monoclinic Rb2PbTh2Te6 [C2/m]
functional: r2SCAN+rVV10
electron occupation of the 4p subshell per rubidium atom: 6.0
barycentre of the filled part of the Rb 4p band referenced to the valence band edge E_v: -10.81 eV
electron occupation of the 6s subshell per lead atom: 2.0
barycentre of the filled part of the Pb 6s band referenced to the valence band edge E_v: -6.86 eV
electron occupation of the 6p subshell per lead atom: 1.7
electron occupation of the 6d subshell per thorium atom: 2.4